First-principles data

TiIr7 intermetallic (No. 225) by HSE06 -> cell volume per atom 14.0 Å^3/atom
Al3In3P5Sb (No. 8) by PET-OMat-S (machine-learned potential) -> cell volume per atom 24.9 Å^3/atom
K2CdGeO4 (I-4) by r2SCAN -> cell volume per atom 16.6 Å^3/atom
Hf2InGa intermetallic (No. 38) by PBEsol -> cell volume per atom 19.7 Å^3/atom
HgB2Si8N8 (No. 164) by r2SCAN+D3(BJ) -> cell volume per atom 18.7 Å^3/atom
Al4N2PAs (No. 82) by r2SCAN -> cell volume per atom 15.0 Å^3/atom
TiZr2N (Immm) by PBEsol -> cell volume per atom 16.5 Å^3/atom
MgZn7O8 (P3m1), -1.5% biaxial strain in the (0001) plane by rigid-ion Morse (force field) -> cell volume per atom 11.6 Å^3/atom